- RbK2VO4 [Cc]: r2SCAN meta-GGA ΔEf -2.32 eV per atom
- Li3AgI4 [P-43m]: HSEsol magnetic moment 0.00 μB/atom